First-principles data

Within hybrid DFT (HSE06), CdIn2SiAs3P [Cm] is found to have a mean distance from As to its 4 nearest neighbours of 2.574 Å and a mean distance from P to its 4 nearest neighbours of 2.498 Å.
MgCdSi2Sb2As2 [C2] was studied in hybrid DFT (HSE06), where its mean distance from As to its 4 nearest neighbours equals 2.535 Å and its mean distance from Sb to its 4 nearest neighbours equals 2.671 Å.
Within DFT (r2SCAN), In3Al3As5Sb [Cm] is found to have a mean distance from As to its 4 nearest neighbours of 2.561 Å.
Mg4Sb5As3 [P1, No. 1] was studied in DFT (r2SCAN), where its mean distance from As to its 4 nearest neighbours equals 2.640 Å.
Cd2Si2PSb2As [C2, No. 5] was studied in hybrid DFT (HSE06), where its mean distance from As to its 4 nearest neighbours equals 2.562 Å and its mean distance from Sb to its 4 nearest neighbours equals 2.665 Å.
Within hybrid DFT (HSE06), Ga5Al3Sb2As6 [Amm2] is found to have a mean distance from As to its 4 nearest neighbours of 2.478 Å.
B4As3P [Cm] was studied in hybrid DFT (HSE06), where its mean distance from As to its 4 nearest neighbours equals 2.055 Å and its mean distance from P to its 4 nearest neighbours equals 1.993 Å.
Within DFT (r2SCAN), Pb2SbAsO4I2 [Amm2] is found to have a mean distance from As to its 4 nearest neighbours of 1.967 Å.
Within DFT (r2SCAN), Al5P2SbAs2 [C2, No. 5] is found to have a mean distance from As to its 4 nearest neighbours of 2.464 Å and a mean distance from Sb to its 4 nearest neighbours of 2.627 Å.
Ga3AlAs4 [Pm, No. 6] was studied in DFT (r2SCAN), where its mean distance from As to its 4 nearest neighbours equals 2.455 Å.
Within DFT (r2SCAN), CsNaMg2AsP [Imm2, No. 44] is found to have a mean distance from As to its 4 nearest neighbours of 2.705 Å.
Within hybrid DFT (HSE06), In3AlAs2P2 [Pmm2] is found to have a mean distance from As to its 4 nearest neighbours of 2.583 Å.
Within hybrid DFT (HSE06), Ga6P3SbAs2 [Cm, No. 8] is found to have a mean distance from As to its 4 nearest neighbours of 2.462 Å and a mean distance from Sb to its 4 nearest neighbours of 2.572 Å.
Al5P2As3 [C2, No. 5] was studied in DFT (r2SCAN), where its mean distance from As to its 4 nearest neighbours equals 2.452 Å.
Ru3As10P2 [P-1, No. 2] was studied in hybrid DFT (HSE06), where its mean distance from As to its 4 nearest neighbours equals 2.435 Å.
Ga4AsP3 [Cm, No. 8] was studied in DFT (r2SCAN), where its mean distance from As to its 4 nearest neighbours equals 2.422 Å and its mean distance from P to its 4 nearest neighbours equals 2.370 Å.
Ga3Sb2As [P-1] was studied in DFT (r2SCAN), where its mean distance from As to its 4 nearest neighbours equals 2.525 Å.
Cd2GeSiAsP3 [P1, No. 1] was studied in DFT (r2SCAN), where its mean distance from As to its 4 nearest neighbours equals 2.514 Å.
Within DFT (r2SCAN), B3As2N [Cmc2_1, No. 36] is found to have a mean distance from As to its 4 nearest neighbours of 2.074 Å.
Sr3VAsO8 [R3m, No. 160] was studied in DFT (r2SCAN) (remark: doubtful: two programs disagree under PBEsol), where its mean distance from As to its 4 nearest neighbours equals 1.690 Å.
Al6N2P2SbAs [P1, No. 1] was studied in DFT (r2SCAN), where its mean distance from As to its 4 nearest neighbours equals 2.446 Å.
Cd3Sn3BiAs2Sb3 [Cm, No. 8] was studied in DFT (r2SCAN), where its mean distance from As to its 4 nearest neighbours equals 2.599 Å and its mean distance from Bi to its 4 nearest neighbours equals 2.852 Å.
Sr2Ag2AsPO8 [Amm2] was studied in DFT (r2SCAN) (remark: doubtful: two programs disagree under PBEsol), where its mean distance from As to its 4 nearest neighbours equals 1.691 Å.
Within DFT (r2SCAN), InGaSbAs [Cc, No. 9] is found to have a mean distance from As to its 4 nearest neighbours of 2.567 Å and a mean distance from Sb to its 4 nearest neighbours of 2.734 Å.